Computed values

Crystal, Space group, Functional, E_form [eV atom⁻¹]
TiPdSn, P63/mmc, r²SCAN, -0.54